Computed values

## Pd2InSb [Pmn21]
DFT-r2SCAN results
bulk modulus: 106 GPa

## tungsten copper silicide (WCuSi) [P2/c, #13]
DFT-r2SCAN results
formation energy: -0.10 eV/atom

## LaIBr [R3m, #160]
r2SCAN+D4 results
remark: the magnetic order is undecided
net magnetic moment: 0.33 μB/atom

## calcium lanthanum cobalt nitride (Ca₅LaCo₆N₆) [C222, #21]
DFT-r2SCAN results
volume: 15.2 Å³/atom

## AlO(OH) [Pmn21]
DFT-HSE06 results
calculated least direct gap: 7.88 eV
density: 3.53 g/cm³
energy above competing phases: 38 meV/atom
expt.: density = 3.533 g/cm³ (δ)

## BaRh₂Ge₂As₄ [P2₁, #4]
DFT-r2SCAN results
formation energy: -0.57 eV/atom

## YCo(BO3)2 [R-3]
r2SCAN+U results
volume: 9.7 Å³/atom

## CuTiO₂(TeO₃) [P2₁/c, #14]
r2SCAN+rVV10 results
largest atomic moment: 0.68 μB
magnetisation: 0.00 T
lead of parallel spins over the best other order: -3 meV per magnetic atom

## BaCuFeF6 [P212121]
r2SCAN+U results
formation energy: -2.85 eV/atom

## barium lead oxide [Imma, #74]
AFQMC on cohesion (against r2SCAN) results
correction by AFQMC to the cohesive energy: 0.11 eV per atom

## molybdenum cobalt boride (MoCoB) [Pnma, #62]
DFT-r2SCAN results
shear modulus: 195 GPa
Young's modulus: 489 GPa

## calcium yttrium nickel fluoride (CaYNiF₇) [Pmn2₁, #31]
r2SCAN+U results
density: 4.08 g/cm³
energy above competing phases: 57 meV/atom